DFT results

| compound | case | functional | remark | E_vac − E_VBM [eV] |
|---|---|---|---|---|
| ordered MgI₁.₂₅Br₀.₇₅ | nanosheet | DFT (PBEsol) | - | 6.43 |
| W₃S₄Se₂ | nanosheet, +2.4% equibiaxial in-plane strain | r2SCAN meta-GGA | doubtful | 5.31 |
| Hf4PtS8TeSe | sheet | DFT (PBE) | - | 5.10 |
| ordered PtS₁.₅Se₀.₅ | nanosheet | DFT (PBEsol) | doubtful | 5.88 |